First-principles data

r2SCAN+rVV10 run on initially bare m-WO3(001) after substitution of 0.9 O/nm² by 2 Br per O removed, A = 1.08 nm² per surface cell (remark: from a provisional projection) finished: ICOHP(Br-W), mean for added Br bonded to 1 W = -4.31 eV, average covalent bond order ICOBI between Br and W for newly added Br bonded to 1 W = 0.84